First-principles data

r²SCAN run on Cu₂LaSi₂ (space group I4/mmm), under uniaxial strain of +4.5% in the [110] direction finished: lattice parameter a = 4.226 Å, cell length c = 9.737 Å, ρ_calc = 6.162 g/cm³, average nearest-neighbor distance = 2.577 Å, shortest La–neighbor distance in the first coordination shell = 3.154 Å, maximum distance from La to its first-shell neighbors = 3.294 Å; vs experiment: unstrained Cu2LaSi2 (ThCr2Si2 type, I4/mmm): a = 4.152, c = 9.932 Å (powder, 300 K, X-ray diffraction)